formula & case & method & remark & shortest bond length Zr-N [Å] & longest bond length Zr-N [Å] & shortest bond length Zr-C [Å] & longest bond length Zr-C [Å] & shortest bond length Zr-F (to the surface) [Å] & longest bond length Zr-F (to the surface) [Å] \\
\hline
Si(100)-(2×1) with the dangling bond of every dimer atom saturated by one F & Zr atom (in C9H17N2Zr; bonded to 2 N and 5 C, and to 2 F of the surface) of reacted ZrCp(NMe2)3 (split into C9H17FN2Zr (with F from the slab, on F) and C2H6N (on Si)), surface coverage 0.85 nm⁻² & r2SCAN+rVV10 & other products may be lower & 2.03 & 2.05 & 2.51 & 2.57 & 2.05 & 2.66 \\